Computed values

L12 ScPd$_{3}$ in Pm$\bar{3}$m, neutral Pd antisite on the Sc site (Pd$_{Sc}$), 32-atom cell, Pd-rich by DFT-PBEsol -> formation energy 0.26 eV